Simulation summary

diffusion of carbon along the Σ3 (111)[1-10] symmetrical tilt grain boundary in body-centered cubic tungsten by DFT-r2SCAN (remark: this method missed its lab check) => energy of the segregated solute minus that at its most stable site in bulk W -3.19 eV